{"formula": "InGaZnO₄ in a low-density amorphous state at 5.53 g/cm³", "case": "Ga atom (bonded to 4 O; 3.61 Å from the defect) at an O vacancy holding one H (charge -1; as H on metal; the missing O was bonded to 3 In and 1 Zn; nearest metals In at 1.7 Å, Zn at 2.0 Å, In at 2.5 Å, In at 2.7 Å and In at 2.8 Å)", "xc": "HSE06 on r2SCAN geometries", "remark": "such values missed their lab check; a learned potential made the glass; it may ionize in a larger cell; metals trap two of the electrons, and in HSE06 such forms are almost never as stable as charge +1", "quadrupole coupling C_Q of ⁷¹Ga [MHz]": 13.9}
{"formula": "amorphous In-Ga-Zn oxide (In:Ga:Zn = 2:1:2)", "case": "Zn atom (bonded to 3 O; to 4 O without the defect; 1.71 Å from the defect) at an O vacancy (charge 0; the missing O was bonded to 2 In and 2 Zn; nearest metals Zn at 1.6 Å, Zn at 1.7 Å, In at 1.9 Å, In at 2.6 Å and Ga at 3.4 Å)", "xc": "HSE06 on r2SCAN geometries", "remark": "such values missed their lab check; a learned potential made the glass", "quadrupole coupling C_Q of ⁶⁷Zn [MHz]": 19.0}
{"formula": "silicon-I", "case": "zinc–iron complex (Zn_{Si}–Feᵢ), spin magnetic moments of 4 and 3 μB in charge states 0 and -1, respectively", "xc": "DD-r2SCAN", "remark": "such values missed their lab check", "emission width at 0 K (electron capture at charge 0) [eV]": 0.10, "emission width at 0 K (hole capture at charge -1) [eV]": 0.09}
{"formula": "ordered Hf₀.₅Zr₀.₅O₂", "sg": "Pc, monoclinic", "case": "gallium atom occupying a hafnium lattice site, ferroelectric orthorhombic phase with alternating (001) planes of Hf and Zr, q = 0, S = 1/2, near-C1 symmetry", "xc": "r2SCAN on HSE06 geometries", "remark": "a lower, rearranged state exists", "net spin on all the Ga atoms [electrons]": -0.01, "net spin on all the Hf atoms [electrons]": -0.01, "net spin on all the O atoms [electrons]": 1.04, "net spin on all the Zr atoms [electrons]": -0.02}
{"formula": "amorphous InGaZnO_x (In/Ga/Zn molar ratio 2/1/1)", "case": "O atom (bonded to 1 In and 3 Ga; 2.83 Å from the defect) at an O vacancy (charge +2; the missing O was bonded to 2 Ga and 1 Zn; nearest metals Zn at 2.0 Å, Ga at 2.2 Å, Ga at 2.3 Å, Ga at 2.5 Å and Ga at 3.3 Å)", "xc": "LAK on r2SCAN geometries", "remark": "such values missed their lab check; a learned potential made the glass; the sign means little, as η is near 1", "quadrupole coupling C_Q of ¹⁷O [MHz]": -2.77}
{"formula": "an isolated pair of neutral Si and Ta atoms", "case": "lowest electronic state found, classical scattering by the repulsive part of the potential, by centre-of-mass energy", "xc": "scalar-relativistic PBE0", "remark": "not checked against measurements", "momentum-transfer cross section (at 100 eV) [Å²]": 3.92, "momentum-transfer cross section (at 300 eV) [Å²]": 2.41, "momentum-transfer cross section (at 1000 eV) [Å²]": 1.24, "momentum-transfer cross section (at 3000 eV) [Å²]": 0.630}
{"formula": "HCl + O → OH + Cl (all species adsorbed on Si-terminated PtSi(011), unit cell with b < a < c)", "xc": "rev-vdW-DF2", "remark": "this method missed its lab check; the surface itself rearranges; no saddle, as the path falls straight to the products; the top lies below the separated reactants or products", "energy of the proposed path's top above the separately adsorbed reactants [eV]": -0.30}
{"formula": "180° wall between polar domains on the (314̄0) plane of wurtzite CuBr", "case": "IDB* wall with one kink per 3.5 unit cells, moving by kink propagation, +3% biaxial strain in the basal plane", "xc": "LDA on r2SCAN+rVV10 geometries", "remark": "not checked against measurements", "wall energy [mJ/m²]": 26.4, "barrier for the whole wall to move one step [mJ/m²]": 28.3}
{"formula": "the gas-phase dissociative ionization e⁻ + ZrCp(OH)2 → ZrCp(OH)⁺ + OH + 2 e⁻", "xc": "PBE0-D3(BJ)//ωB97X-D3(BJ)", "remark": "not checked against measurements", "thermochemical threshold energy at 0 K [eV]": 11.06}
{"formula": "OH-terminated m-HfO₂(1̄11) (terminal OH: 2.3 nm⁻², bridging OH: 2.3 nm⁻²)", "case": "N atom (bonded to 2 C and Ta; one of 5 alike) of intact adsorbed Ta(NMe2)5, adsorption density 0.76 nm⁻²", "xc": "PBEsol ΔSCF on r2SCAN+rVV10 geometries", "remark": "its lab check passed, but had no case like this; at best metastable, as a reacted form is lower", "core-level N 1s binding energy (from the vacuum level of the adsorbate-free surface, calibrated to one measured line) [eV]": 402.31}
{"formula": "unimolecular decomposition of the isolated, weakly bound HfF₄(OH₂)⁻ complex to HfF₄⁻ and H₂O", "xc": "ωB97M-V//ωB97X-D3(BJ)", "remark": "not checked against measurements", "dissociation energy at 0 K [eV]": 0.46}
{"formula": "wurtzite Al₀.₆₇Sc₀.₃₃N with 12.5% B on the cation sublattice", "case": "stress-free, Al₂₆Sc₁₆B₆N₄₈ SQS supercell, one configuration", "xc": "LDA", "remark": "the same calculation in r2SCAN+rVV10 missed its lab check", "electromechanical coupling kt² [%]": 24.3}
{"formula": "perovskite CaTiO₃ supercell of 8 formula units with 1 Ti replaced by Ca and 1 O removed", "case": "lowest-energy configuration found, zero stress, space group P1, pseudocubic axes with a ≤ b ≤ c", "xc": "PBEsol", "remark": "the same calculation in r2SCAN+rVV10 missed its lab check; the cell is polar, so this may be a frozen ferroelectric's response", "soft-mode frequency along a [cm-1]": 58, "soft-mode frequency along b [cm-1]": 195, "soft-mode frequency along c [cm-1]": 99, "soft-mode share of the ionic permittivity along a": 0.20, "soft-mode share of the ionic permittivity along b": 0.09, "soft-mode share of the ionic permittivity along c": 0.20}
{"formula": "Kr + Rh system (two neutral atoms in free space)", "case": "lowest-energy electronic solution found", "xc": "scalar-relativistic r2SCAN", "highest occupied orbital energy (0.7 Å apart) [eV]": -3.19, "highest occupied orbital energy (0.8 Å apart) [eV]": -4.04, "highest occupied orbital energy (0.9 Å apart) [eV]": -5.25, "highest occupied orbital energy (1 Å apart) [eV]": -5.68, "highest occupied orbital energy (1.1 Å apart) [eV]": -5.56, "highest occupied orbital energy (1.2 Å apart) [eV]": -5.38}
{"formula": "Al(CH₃)BrCl(a) → Al(CH₃)Br(a) + Cl(a) on the Al-terminated (110) face of Al₃Ta", "xc": "r2SCAN+rVV10//rev-vdW-DF2", "remark": "the same calculation in rev-vdW-DF2 missed its lab check; no saddle was found on the path; the top lies below the separated reactants or products", "energy of the proposed path's top above the adsorbed reactant [eV]": 0.41, "energy of the proposed path's top relative to the gas-phase reactant [eV]": -1.77}
{"formula": "SiO2 on Si(001) (model 2)", "case": "O atom (bonded to 2 Si at 1.67 to 1.68 Å with an angle of 142°; 2.9 Å from the defect's centre; 2.0 Å into the Si from the interface) at a regular Si-Si bond with added 2 H (charge 0; 1.3 Å into the Si from the interface) in a stack", "xc": "HSE06 ΔSCF", "remark": "atoms' shifts narrowly missed their lab check; one small model of the interface; atoms move off their sites; the named bond stays whole, and another breaks", "core-level O 1s binding-energy shift (relative to the same atom without the defect) [eV]": -0.05}
{"formula": "elementary step SiH₃* + * → SiH₂* + H* on Ru(0001)", "xc": "RPBE//rev-vdW-DF2", "activation barrier from the adsorbed reactant [eV]": 0.02}
{"formula": "α-quartz silicon dioxide", "case": "germanium–germanium complex (Ge_{Si}–Ge_{Si}), charge -1, spin 1/2, about C1 symmetry, nucleus: Ge with 4 O at 1.72 to 1.75 Å, part of the defect, 2.87 Å from the atom with the most spin", "xc": "HSE06", "remark": "this charge is never the stable one; the isotropic part lacks core polarization", "principal ⁷³Ge hyperfine value (smallest in size) [MHz]": 1.58, "principal ⁷³Ge hyperfine value (middle in size) [MHz]": 2.18, "principal ⁷³Ge hyperfine value (largest in size) [MHz]": 2.97}
{"formula": "titanium trialuminide", "sg": "I4/mmm, tetragonal", "case": "free-standing 0.79 nm thick (101) film, D022 structure, 9 atomic layers, both faces Al-terminated and cut 0.87 Å above the next Al layer, 300 K, current along [010]", "xc": "PBEsol on rescaled r2SCAN geometries", "remark": "not checked against measurements", "ballistic conductance per width [G₀/nm]": 4.15, "ballistic conductance per cross-sectional area [×10¹⁵ S/m²]": 0.410, "ratio to the bulk's ballistic conductance per area": 0.746, "ratio to the bulk's conductivity (at the same constant relaxation time)": 0.557}
{"formula": "aqueous oxidation of the Si-H bond of Si(BH3⁻)(SiH3)(OH)-H (a cluster model of silicon with boron) by HO2⁻", "case": "3 extra explicit H2O, [etchant] = 1 M, multistep oxidation pathway", "xc": "LC-ωPBE-D3(BJ)/SMD//B3LYP-D4", "remark": "this method missed its lab check; continuum solvation is poor at so high a charge", "Gibbs energy barrier at 25 °C (largest rise from the reactants or any minimum reached first) [kJ/mol]": 116.7, "log10 of the Eyring rate per bond in s⁻¹ (25 °C, 1 mol/L of etchant)": -7.7}
{"formula": "amorphous In-Ga-Zn oxide (In:Ga:Zn = 1:2:1)", "case": "In atom (with a share of the trapped electrons; neighbours O at 2.07, 2.15, 2.41 and 2.58 Å; nearest metal Ga at 2.64 Å; 1.35 Å from the defect) at an O vacancy (charge 0; the missing O was bonded to 3 In and 1 Ga; nearest metals In at 1.3 Å, Ga at 2.0 Å, In at 2.4 Å, In at 2.5 Å and Zn at 3.1 Å)", "xc": "r2SCAN", "remark": "such values missed their lab check, which had only other elements; a learned potential made the glass", "quadrupole coupling C_Q of ¹¹⁵In [MHz]": -356, "field-gradient asymmetry η": 0.78}
{"formula": "fluorinated cubic Y₂O₃(111) (bixbyite structure, θ_F = 9.3 nm⁻²)", "case": "surface Y atom (bonded to 4 O and 2 F; 0.9 Å below the surface's top heavy atom)", "xc": "PBEsol ΔSCF on r2SCAN+rVV10 geometries", "remark": "its lab check passed, but had no case like this; one of several forms of this termination; less sure for a transition metal in a compound", "core-level Y 3d5/2 binding-energy shift (relative to the substrate's own line) [eV]": 1.15}
{"formula": "parallel-stacked bilayer WS₂ in AbA BcB registry", "case": "-1% in-plane biaxial strain, sites labeled bottom to top, uppercase for anions and lowercase for cations", "xc": "rev-vdW-DF2 with spin-orbit coupling", "remark": "not checked against measurements", "splitting of the top two valence bands at K [meV]": 65, "mean electrostatic potential at the upper layer's atoms minus the lower's [mV]": -55.8}
{"formula": "elementary step NH₃* → NH₂* + H* on EtCp-covered Ir(111) (1.9 EtCp nm⁻²)", "case": "A = 1.61 nm²", "xc": "RPBE//rev-vdW-DF2", "remark": "any barrier to entering the layer is left out", "energy of the transition state relative to the gas-phase reactant [eV]": 1.20}